First-principles data

Q: What does DFT-PBEsol give for BaNiF<sub>6</sub> (11-20) (R-3m, #166) (thickness t = 7.3 Å)?
A: The ionization energy is 8.4 eV.

Q: What does HSE06+D3 give for a sheet of ZnS<sub>2</sub>C<sub>2</sub>O<sub>6</sub>F<sub>6</sub> (R-3, #148) (N = 2 layers)?
A: The ionization energy is 9.2 eV.

Q: What does DFT-HSE06 give for the (001) surface of marrite (AgPbAsS<sub>3</sub>) (thickness t = 3.6 Å)?
A: The ionization energy is 5.7 eV.

Q: What does DFT-HSE06 give for Rb<sub>2</sub>Te<sub>5</sub> (001) (C2/m, #12) (thickness t = 15.3 Å)?
A: The ionization energy is 3.6 eV.

Task: estimate the DFT-r2SCAN result for ordered MgPbSe<sub>1.5</sub>Te<sub>0.5</sub> (010) (P1, #1) (thickness t = 8.3 Å).
Answer: ionization energy 5.0 eV

Q: What does r2SCAN+rVV10 give for NaNiO<sub>2</sub> (100) (Pmmn, #59) (thickness t = 5.6 Å)?
A: The ionization energy is 4.2 eV.

Task: estimate the DFT-PBEsol result for BaTlSb (10-10) (P6<sub>3</sub>mc, #186) (thickness t = 8.4 Å).
Answer: ionization energy 3.2 eV

Task: estimate the SCAN+rVV10 result for CaAuBiSe<sub>3</sub> (100) (P2<sub>1</sub>/m, #11) (thickness t = 15.1 Å).
Answer: ionization energy 4.9 eV

Q: What does DFT-r2SCAN give for a neutral F vacancy (site 2 of 6) in a sheet of MnAs2F12 (45-atom cell) (remark: doubtful)?
A: The ionization energy is 8.2 eV.

Task: estimate the HSE12 result for the (11-20) surface of KCd2Zn2As3 (R-3m) (10.5 Å film).
Answer: ionization energy 4.5 eV

Task: estimate the DFT-PBEsol result for the (110) surface of GaAsO4 (C2221) (10.0 Å film).
Answer: ionization energy 8.1 eV

Q: What does DFT-r2SCAN give for HfGeO<sub>4</sub> (100) (P-42<sub>1</sub>m, #113) (thickness t = 6.9 Å)?
A: The ionization energy is 7.9 eV.

Task: estimate the DFT (LDA) result for a sheet of MoTe<sub>2</sub>.
Answer: ionization energy 5.2 eV

Task: estimate the HSE06+D3(BJ) result for a sheet of NpO<sub>2</sub>F<sub>2</sub> (R-3m, #166) (N = 3 layers).
Answer: ionization energy 9.6 eV

Q: What does DFT-r2SCAN give for LaRhGeO (100) (P4/nmm, #129) (thickness t = 8.2 Å)?
A: The ionization energy is 3.7 eV.

Task: estimate the PBEsol+D3 result for neutral antisite tellurium on the sulfur sublattice (TeS) (site 1 of 2) in a sheet of ordered In<sub>2</sub>SSe<sub>1.5</sub>Te<sub>0.5</sub> (20-atom supercell) (remark: doubtful).
Answer: ionization energy 5.5 eV

Task: estimate the sX-LDA result for AgCuS (100) (Pnma, #62) (thickness t = 11.9 Å).
Answer: ionization energy 4.0 eV

Task: estimate the DFT-r2SCAN result for the (0001) surface of NaMnCl3 (R-3) (12.3 Å film).
Answer: ionization energy 7.1 eV

Task: estimate the DFT-r2SCAN result for HgZn<sub>2</sub>Te<sub>3</sub> (100) (I-4m2, #119) (thickness t = 4.4 Å).
Answer: ionization energy 5.3 eV

Q: What does BLYP give for PbClBr (110) (Pnma, #62) (thickness t = 3.9 Å)?
A: The ionization energy is 6.7 eV.

Q: What does DFT-r2SCAN give for a (110) film of PbZrF<sub>6</sub> (~9 Å thick, outermost F replaced by Cl)?
A: The ionization energy is 8.0 eV.

Q: What does DFT-HSE06 give for AlN (110) (P4<sub>2</sub>/mnm, #136) (thickness t = 16.8 Å)?
A: The ionization energy is 6.4 eV.
In the lab, AlN (P63mc) shows an ionisation energy of 9.5 eV (air-exposed epitaxial film, unchanged after sputter and anneal, synchrotron ARUPS).

Q: What does DFT-r2SCAN give for a (010) film of ordered Ga<sub>0.5</sub>Al<sub>0.5</sub>N (~8 Å thick, outermost Ga replaced by In)?
A: The ionization energy is 3.8 eV.

Q: What does DFT-HSE06 give for ordered GaP<sub>0.75</sub>Sb<sub>0.25</sub> (100) (I-42m, #121) (thickness t = 11.2 Å)?
A: The ionization energy is 4.8 eV.